Computed values

fluorinated (-111) face of monoclinic-phase HfO2 carrying 18.3 fluorine atoms per square nanometer, C atom (bonded to 3 H and In; one of 2 alike) of intact adsorbed InMe3, coverage 0.76 per nm² by r²SCAN ΔSCF on r²SCAN+rVV10 geometries (remark: its lab check passed, but had no case like this; the surface is metastable, as it has a lower form; partly dissociated, with a bond stretched by over 18%; at best metastable, as a reacted form is lower; a bond of the surface opens) => BE(C 1s) relative to E_vac of the surface prior to adsorption (single-line experimental calibration) 290.47 eV
clean 4H-SiC (11-20), C atom (bonded to 3 H and Si; one of 3 alike) of intact adsorbed SiMe3Cl, coverage 0.93 per nm² by HSE06 ΔSCF on r²SCAN+rVV10 geometries (remark: its lab check passed, but had no case like this; at best metastable, as a reacted form is lower) => BE(C 1s) relative to E_vac of the surface prior to adsorption (single-line experimental calibration) 290.21 eV, C 1s relative binding energy (substrate line set to zero) 2.31 eV